Computed values

Formula; Case; Method; Remark; Result
two-step (AB) thermal ALD of Mo on single-crystal Mo(110), A = Mo(PF₃)₆, B = H₂O; doses: 10 Pa for 2 s then 100 Pa for 10 s, with 5 s purges; a mean-field microkinetic model on RPBE//rev-vdW-DF2 (worse than guessing on published processes); "this model missed its lab check; saturation is unsure, as dense layers rebuild the surface; no growth of Mo, with solid Mo4O11 favoured; that may be false, as this functional puts deposition too far uphill"; "net growth per cycle (GPC) of Mo at 300 °C 0.00 atoms/nm²; net growth per cycle (GPC) of Mo at 400 °C 0.00 atoms/nm²"
thermal ALD of Mo3Si on Si-terminated Mo3Si(110) from Mo((CH3)3CN)2(N(CH3)2)2, then Si2Cl6, then H2; doses: 10 Pa for 2 s then 100 Pa for 10 s then 100 Pa for 10 s, with 5 s purges; a mean-field microkinetic model on r2SCAN+rVV10//rev-vdW-DF2 (worse than guessing on published processes); "this model missed its lab check; growth from the precursor alone may be false; the model has no sink for the precursor's carbon, so any that stays limits growth; saturation is unsure, as dense layers rebuild the surface; no growth of Mo3Si, with solid Si3N4 favoured; that may be false, as this functional puts deposition too far uphill; not yet steady"; "net growth per cycle (GPC) of Mo at 100 °C 0.00 atoms/nm²; net growth per cycle (GPC) of Si at 100 °C 0.00 atoms/nm²"